Simulation summary

Formula, Space group, Functional, Net magnetic moment [μB per atom]
Co(OH)2, Cmc21, r2SCAN+rVV10, 0.00